DFT results

Mg$_3$Y$_3$RhAgCu in No. 174 by LDA (remark: doubtful: it includes the strain energy of another functional's geometry) => heat of formation -0.4 eV per atom
CrPd$_2$O$_6$ in No. 12, no spin by r2SCAN+rVV10 => computed E$_{gap}$ 0.0 eV
Sb$_2$As$_2$Te$_3$ in No. 6 by r2SCAN+D3(BJ) => volume per atom 29 Å³/atom
AlMo$_5$ in No. 65, +0.75% biaxial strain in the (010) plane by HSE06 => volume per atom 15 Å³/atom
MgHfCo$_2$ in No. 225 by WC => volume per atom 14 Å³/atom
BaNi$_3$Si in No. 129 by r2SCAN => stiffness matrix element C33 152.8 GPa, stiffness matrix element C44 47.77 GPa, ν$_H$ 0.337, polycrystalline longitudinal elastic wave velocity v$_l$ 4.536 km/s, isotropic aggregate V$_S$ 2.248 km/s, Debye temperature from elastic wave velocities 292.0 K
Pt7Ni2 in P-31m, spins alternating (11-20) planes by MS-PBEl => average DOS within approximately ±0.4 eV of the Fermi level 0.886 states/eV per atom, max. atomic spin moment m$_s$ 1.203 Bohr magnetons
CCl$_3$F$_3$Si in No. 12, at 2 GPa by rVV10 => hole eff. mass (directional harmonic avg.) 2.072 m_0
Fe$_2$Rh$_5$Pt in No. 139 by PBEsol => heat of formation -0.1 eV per atom
MnFeCo2Ni4 in Pmm2 by PBEsol => magnetic moment per atom 1.4 μB per atom
rhombohedral BaTiO$_3$ by HSE06 => computed E$_g$^dir 4.335 eV; vs measured: BaTiO3 (tetragonal, P4mm): smallest direct gap 3.13 eV (single crystal, 298 K, from k^2 extrapolation, optical absorption edge)
PbTiAs$_2$O$_8$ in No. 12, +4.5% biaxial strain in the (010) plane, other dimensions held by HSE06 => computed E$_{gap}$ 4.2 eV